DFT results

Q: What does TM give for orthorhombic Cs2ZnCl3F2 (Amm2) (remark: doubtful: it includes the strain energy of another functional's geometry)?
A: The enthalpy of mixing ΔH_mix from the P4/mmm end members Cs2ZnF5 and Cs2ZnCl5 is -2.793 meV atom⁻¹.